Simulation summary

As substituting for Si at the Σ13 (510)[001] symmetric tilt grain boundary in diamond-cubic Si, charge number 0, interfacial solute concentration of one atom per 1.51 nm^2 | DD-PBE0 (remark: not checked against measurements; a carrier is delocalized, so it depends on the cell's size; its electronic state is unsure) | ΔE<sub>seg</sub> for the most stable segregation site, bulk Si substitutional reference (negative = attractive) -0.26 eV